compound; space group; theory; remark; energy of mixing ΔE_mix (reference states: Ba4AuPSeS and Ba4AuPTeS, both in space group Pm) [meV/atom]
Ba8Au2P2TeSeS2; Pm; r2SCAN0; doubtful: it includes the strain energy of another functional's geometry; -12.72